DFT results

Crystal & Space group & Functional & Remark & Formation energy [eV per atom] & measured \\
\hline
Cd1 Cl8 Hg1 Pd1 Rb2 & Cm & PBEsol & - & -1.18 & - \\
Hf3TiN4 & Cmmm & r2SCAN & - & -1.88 & - \\
CoPdPt2N & P4/mmm & MACE-MPA-0 (machine-learned potential) & - & 0.28 & - \\
B1 Mg2 & R-3m & PBEsol & - & -0.05 & - \\
Ba3 Cu2 O5 S2 Sc2 & I4/mmm & vdW-DF-C09 & doubtful: it includes the strain energy of another functional's geometry & -2.73 & - \\
Ag1 Cu1 Ge1 Te4 Zn1 & I-4 & PET-MAD-S 1.6 (machine-learned potential) & - & -0.22 & - \\
Al1 Pt3 Ta1 & Cmcm & r2SCAN & - & -0.84 & - \\
Pd1 Ti5 & Cmmm & MACE-MPA-0 (machine-learned potential) & - & -0.19 & - \\
CrB-type vanadium monoboride & - & RPA@r²SCAN & - & -0.84 & formation enthalpy = -138.49 kJ/mol (298 K) \\
scandium monosilicide & Pnma & PBEsol & - & -0.91 & - \\
Ga1 La1 Mg1 Zn2 & I-4m2 & rSCAN & doubtful: it includes the strain energy of another functional's geometry & -0.42 & - \\
In1 O1 Y2 & R-3m & r2SCAN & - & -1.78 & - \\
Al2 Ga2 Mg1 & I4/mmm & r2SCAN & - & -0.04 & - \\
Ag1 Pt2 Ta1 & Pmm2 & PBEsol & - & -0.33 & - \\
NbNiSi & Imma & BEEF-vdW & - & -0.64 & - \\
Cd1 Se1 Te3 Zn3 & Pmm2 & HSE06 & - & -0.65 & - \\
Au1 Rh1 Se2 & R-3m & N12 & - & -0.25 & - \\
Ag1 Cu2 & P4/nmm & r2SCAN & - & 0.18 & - \\
Ag2 Ba1 Ga6 Sr1 & Amm2 & r2SCAN & - & -0.41 & - \\
LaSc2Ga2 & I4/mmm & rVV10 & doubtful: it includes the strain energy of another functional's geometry & -0.47 & - \\
Ca2GdO3 & P-3m1 & SCAN+rVV10 & not the ground state; doubtful: it includes the strain energy of another functional's geometry & -3.21 & - \\
Au1 Cr1 Te4 & P2/m & PBEsol & not the ground state & -0.11 & - \\
Ag2 Ca1 Ge1 & R-3m & r2SCAN & - & -0.19 & - \\
In1 La1 & Imma & r2SCAN & - & -0.64 & - \\